When Pt<sub>7</sub>Al<sub>2</sub>Sn (I4/mmm) is calculated with DFT-r2SCAN, the average volume per atom is 16.2 Å3/atom.